First-principles data

non-crystalline Al2O3 carrying 7.2 fluorine atoms per nm² of surface, Pt atom (bonded to 8 C) of intact adsorbed Pt(MeCp)Me3, surface coverage 0.90 nm⁻²; HSE06 ΔSCF on r2SCAN+rVV10 geometries (remark: not checked against measurements; one small patch, and a learned potential made the glass; the surface is metastable, as it has a lower form; less sure for a transition metal in a compound); core-level Pt 4f7/2 binding-energy shift (relative to Pt bonded to 8 C in gaseous Pt(MeCp)Me3): 0.82 eV